r2SCAN gives Ti2CuSn [I4/mmm] a volumetric mass density of 6.94 g/cc, an energy above the convex hull of competing phases of 62 meV/atom, a cohesive energy per atom of 4.39 eV/atom and a D(EF) of 0.51 per eV per atom.